{"formula": "trigonal Pd13Tl9", "sg": "P-3m1, #164", "case": "neutral palladium vacancy (V_Pd) (site 3 of 4), 44-atom supercell", "xc": "r2SCAN", "average DOS within approximately ±0.4 eV of the Fermi level [states/eV per atom]": 0.363}
{"formula": "trigonal Ca3ZnAl3Sn2", "sg": "P31m, #157", "case": "neutral aluminum vacancy (V_Al), 27-atom supercell", "xc": "HSE06", "average DOS within approximately ±0.4 eV of the Fermi level [states/eV per atom]": 0.230}
{"formula": "monoclinic diniobium trioxide", "sg": "C2/c, #15", "case": "tantalum dopant on a niobium site (Ta_Nb), with 25% tantalum", "xc": "r2SCAN", "average DOS within approximately ±0.4 eV of the Fermi level [states/eV per atom]": 0.236}
{"formula": "trigonal La3RhPt2In3", "sg": "P31m, #157", "case": "lead dopant on an indium site (Pb_In), substitution level 1/9", "xc": "r2SCAN", "average DOS within approximately ±0.4 eV of the Fermi level [states/eV per atom]": 0.642}
{"formula": "orthorhombic Ti3IrO(110) slab", "sg": "Cmcm, #63", "case": "11.4 Å thick film", "xc": "r2SCAN", "average DOS within approximately ±0.4 eV of the Fermi level [states/eV per atom]": 0.774}
{"formula": "trigonal Sc9SbGe6", "sg": "P-31m, #162", "case": "large pair separation", "xc": "r2SCAN-L", "average DOS within approximately ±0.4 eV of the Fermi level [states/eV per atom]": 0.651}
{"formula": "monoclinic Mg4CuAu2Ge", "sg": "C2/m, #12", "xc": "PBEsol", "average DOS within approximately ±0.4 eV of the Fermi level [states/eV per atom]": 0.285, "enthalpy of mixing ΔH_mix from the R-3m end members Mg4Au3Ge and Mg4Cu3Ge [meV per atom]": -4.410}
{"formula": "Sc3ZrSb2", "sg": "P-4m2", "case": "neutral Sb-on-Sc antisite (5-fold site), 24-atom cell", "xc": "MVS", "average DOS within approximately ±0.4 eV of the Fermi level [states/eV per atom]": 0.766}
{"formula": "rhombohedral Zr2PdAl3", "sg": "R-3m, #166", "case": "titanium dopant on a zirconium site (Ti_Zr), substitution level 1/8", "xc": "r2SCAN+SOC", "average DOS within approximately ±0.4 eV of the Fermi level [states/eV per atom]": 0.809}
{"formula": "IrCo6", "sg": "P-6m2", "case": "Fe substituting for Ir, 25% Fe", "xc": "PBEsol", "average DOS within approximately ±0.4 eV of the Fermi level [states/eV per atom]": 1.113, "spin polarization near the Fermi level [%]": -30.43, "net spin magnetisation per cell [μB]": 41.17, "highest spin magnetic moment among all atomic sites [μB]": 2.461}
{"formula": "tetragonal NiCu4", "sg": "I4/mmm, #139", "case": "neutral nickel vacancy (V_Ni), 25-atom supercell", "xc": "PBEsol", "average DOS within approximately ±0.4 eV of the Fermi level [states/eV per atom]": 0.553, "net spin magnetisation per cell [μB]": 0.083, "highest spin magnetic moment among all atomic sites [μB]": 0.020, "spin polarization near the Fermi level [%]": -6.06}
{"formula": "orthorhombic In2SnGeGa2Te6", "sg": "Amm2, #38", "xc": "LDA", "average DOS within approximately ±0.4 eV of the Fermi level [states/eV per atom]": 0.427}
{"formula": "orthorhombic Mn2Fe2PdNi", "sg": "Amm2, #38", "xc": "HSE06", "average DOS within approximately ±0.4 eV of the Fermi level [states/eV per atom]": 0.345, "spin polarization near the Fermi level [%]": -44.13, "highest spin magnetic moment among all atomic sites [μB]": 3.790}
{"formula": "trigonal WMo3Fe8", "sg": "P3m1, #156", "case": "neutral iron vacancy (V_Fe) (site 1 of 4), 36-atom supercell", "xc": "r2SCAN", "average DOS within approximately ±0.4 eV of the Fermi level [states/eV per atom]": 0.789, "spin polarization near the Fermi level [%]": -2.51, "net spin magnetisation per cell [μB]": 60.51, "highest spin magnetic moment among all atomic sites [μB]": 2.866}
{"formula": "orthorhombic ZrFe4SiGe", "sg": "Cmmm, #65", "xc": "HSE06", "average DOS within approximately ±0.4 eV of the Fermi level [states/eV per atom]": 0.372, "spin polarization near the Fermi level [%]": -30.01, "highest spin magnetic moment among all atomic sites [μB]": 3.082}
{"formula": "cubic Mg2ScZn", "sg": "F-43m, #216", "xc": "HSE12s", "average DOS within approximately ±0.4 eV of the Fermi level [states/eV per atom]": 0.359}
{"formula": "cubic Ta3Ru", "sg": "Pm-3n, #223", "case": "neutral nitrogen interstitial (N_i), 32-atom supercell", "xc": "vdW-DF3-opt1", "average DOS within approximately ±0.4 eV of the Fermi level [states/eV per atom]": 0.629}
{"formula": "triclinic Ag3Br2Cl2", "sg": "P-1, #2", "xc": "HSE06", "average DOS within approximately ±0.4 eV of the Fermi level [states/eV per atom]": 0.251}
{"formula": "La9AlSn2", "sg": "P4/mmm", "case": "neutral Al-on-Sn antisite, 24-atom cell", "xc": "BLYP", "average DOS within approximately ±0.4 eV of the Fermi level [states/eV per atom]": 1.232}
{"formula": "TiFe4Zn", "sg": "F-43m", "case": "Ga substituting for Zn, 1 in 4", "xc": "BEEF-vdW", "remark": "doubtful", "average DOS within approximately ±0.4 eV of the Fermi level [states/eV per atom]": 0.762, "spin polarization near the Fermi level [%]": -11.74, "net spin magnetisation per cell [μB]": 24.94, "highest spin magnetic moment among all atomic sites [μB]": 1.849}
{"formula": "Fe2P-type dipalladium silicide", "xc": "HSE06", "average DOS within approximately ±0.4 eV of the Fermi level [states/eV per atom]": 0.168, "Young's modulus (Voigt–Reuss–Hill average) [GPa]": 167.4, "elastic constant C11 [GPa]": 268.0, "elastic constant C12 [GPa]": 176.0, "elastic constant C13 [GPa]": 171.4, "elastic constant C33 [GPa]": 216.5}
{"formula": "MgHfSb", "sg": "Fmmm", "xc": "BLYP", "average DOS within approximately ±0.4 eV of the Fermi level [states/eV per atom]": 0.435}
{"formula": "tetragonal SrAl3Si", "sg": "I4mm, #107", "xc": "PBEsol", "average DOS within approximately ±0.4 eV of the Fermi level [states/eV per atom]": 0.414}
{"formula": "CaC6", "sg": "P63/mmc", "xc": "HISS", "average DOS within approximately ±0.4 eV of the Fermi level [states/eV per atom]": 0.171}
{"formula": "MoIr4Rh2Ga", "sg": "P4/mmm", "xc": "r2SCAN+D3(BJ)", "average DOS within approximately ±0.4 eV of the Fermi level [states/eV per atom]": 0.585, "enthalpy of mixing ΔH_mix from the P4/mmm end members MoRh6Ga and MoIr6Ga [meV per atom]": -12.42}
{"formula": "cubic trinickel silicide", "sg": "Pm-3m, #221", "case": "niobium dopant on a silicon site (Nb_Si), substitution level 1/8", "xc": "PBEsol", "average DOS within approximately ±0.4 eV of the Fermi level [states/eV per atom]": 0.546}
{"formula": "cubic Zr3V3C", "sg": "Fd-3m, #227", "case": "boron dopant on a carbon site (B_C), substitution level 1/4", "xc": "HSE06", "average DOS within approximately ±0.4 eV of the Fermi level [states/eV per atom]": 0.976}
{"formula": "monoclinic Au3CuIn", "sg": "P21/c, #14", "xc": "BEEF-vdW", "average DOS within approximately ±0.4 eV of the Fermi level [states/eV per atom]": 0.278}
{"formula": "Rh2O3(II)-type diiron trioxide", "experimental value": "Fe2O3 (α, corundum, R-3c): ordered moment = 5 μB (for Fe)", "xc": "PBEsol", "average DOS within approximately ±0.4 eV of the Fermi level [states/eV per atom]": 0.777, "spin polarization near the Fermi level [%]": -82.89, "highest spin magnetic moment among all atomic sites [μB]": 0.887}
{"formula": "trigonal YbAl2Si2", "sg": "P-3m1, #164", "case": "neutral hydrogen interstitial (H_i), 30-atom supercell", "xc": "mBEEF", "average DOS within approximately ±0.4 eV of the Fermi level [states/eV per atom]": 0.145}
{"formula": "TiFeCoSn", "sg": "F-43m", "case": "neutral Fe-on-Ti antisite, 32-atom cell", "xc": "r2SCAN", "average DOS within approximately ±0.4 eV of the Fermi level [states/eV per atom]": 0.703, "spin polarization near the Fermi level [%]": -5.70, "net spin magnetisation per cell [μB]": 14.03, "highest spin magnetic moment among all atomic sites [μB]": 2.931}
{"formula": "RuNi2Al3", "sg": "P-3m1", "case": "neutral Al-on-Ru antisite, 36-atom cell", "xc": "optB88-vdW", "average DOS within approximately ±0.4 eV of the Fermi level [states/eV per atom]": 0.462}